C2MoZr (R-3m) / r2SCAN meta-GGA / crystal density: 7.57 g cm⁻³ / formation energy with respect to competing phases: 166 meV per atom / cohesive energy per atom: 7.06 eV/atom / electronic density of states at the Fermi level N(EF): 0.46 per eV per atom
NaPrTe2 (Fd-3m) / r2SCAN+rVV10 / crystal density: 5.22 g cm⁻³ / formation energy with respect to competing phases: -67 meV per atom